Calculated properties

We ran r²SCAN on Rh2O3 in Pbca and found that its ⟨V_Bader⟩(Rh) is 11.8 Å³ and its ⟨V_Bader⟩(O) is 9.4 Å³.